DFT results

pristine (10-10) surface of wurtzite ZnO, ordered monolayer of the phosphonic acid C2H7O3P (R-PO(OH)2 → RPO3H* + H*, R = ethyl, H* on a surface anion), 2.39 molecules per nm², 2 per cell / rev-vdW-DF2 (remark: this kind of calculation missed its lab check; protons moved, so the layer isn't quite the equation's product) / SAM thickness (uncoated surface's top atom to molecules' top atom, H atoms excluded): 4.3 Å
bare (111)-oriented silver surface, ordered monolayer of the sulfonic acid C10H5F17O3S (R-SO3H → RSO3* + ½ H2, R = 1H,1H,2H,2H-perfluorodecyl), 2.78 molecules per nm², 1 per cell / rev-vdW-DF2 (remark: this kind of calculation missed its lab check) / SAM thickness (uncoated surface's top atom to molecules' top atom, H atoms excluded): 13.2 Å